First-principles data

DFT-r2SCAN predicts that the (10-10) face of trigonal In2AlGa3N6 (P31m) (14.8 Å thick) has an ionization potential of 5.59 eV. DFT-r2SCAN gives Ni3Sn2Sb2 (C2/m) a DOS within ~0.2 eV of E_F of 0.370 states/eV per atom. MACE-MPA-0 (machine-learned potential) predicts that the (100) surface of LaFeSi (P4/nmm) (12.1 Å film) has a specific surface energy of 1.16 J m⁻². DFT-PBEsol gives rhombohedral Fe3MnN (R-3m) (remark: doubtful) a DOS within ~0.4 eV of E_F of 1.264 states/eV per atom and a degree of spin polarisation around E_F of -9.84 %.